Calculations on an isolated sheet of HfSSe (both in-plane lattice constants changed by +2.4%) with PBEsol (remark: doubtful) yield an E_vac − E_CBM of 5.0 eV.
Calculations on an isolated sheet of HfNI (both in-plane lattice constants changed by -1%) with PBEsol yield an E_vac − E_CBM of 4.0 eV.
Calculations on an isolated sheet of WSeTe with LDA (remark: doubtful) yield an E_vac − E_CBM of 3.2 eV.
With PBE, we obtain for an isolated sheet of CaSn3O4 (remark: doubtful) an E_vac − E_CBM of 3.3 eV.